DFT results

According to rev-vdW-DF2, an ordered monolayer of the carboxylic acid C12H24O2 (R-COOH → RCOO* + ½ H2, R = undecyl) on pristine Ni(111) (Γ = 3.85 molecules nm⁻², 1/cell) (remark: this kind of calculation missed its lab check; such tilts were far too large) has a polar angle of the tail axis measured from the substrate normal of 46 deg.